Calculated properties

H2O* → OH* + H* on Ir(211) precovered with 14.6 F/nm², cell cross-section 1.09 nm^2 by harmonic transition-state theory on rev-vdW-DF2 (remark: this method missed its lab check on clean surfaces' barriers; the layer has a lower arrangement that the search missed; the barrier may be too high, as the path starts above the reactants' lowest state; the layer rearranges into a higher form than its reference, and a lower one may exist) → log10 of the forward rate constant in s⁻¹ (200 °C) -13.0, log10 of the forward rate constant in s⁻¹ (300 °C) -8.4, log10 of the forward rate constant in s⁻¹ (400 °C) -5.2, log10 of the reaction probability per collision from the gas (300 °C, if the layer doesn't block it) -9.3
the reaction AlH(CH3)2* → AlH(CH3)* + CH3* on Al-terminated Al3Ta(110) precovered with 17.9 Ta per nm², 1.4 nm² cell by harmonic transition-state theory on r²SCAN+rVV10//rev-vdW-DF2 (remark: the same calculation in rev-vdW-DF2 missed its lab check on clean surfaces' barriers; it may split as it lands; the barrier may be too high, as the path starts above the reactants' lowest state; further bonds break past the saddle) → log10 of the forward rate constant in s⁻¹ (200 °C) 9.7, log10 of the forward rate constant in s⁻¹ (300 °C) 10.3, log10 of the forward rate constant in s⁻¹ (400 °C) 10.8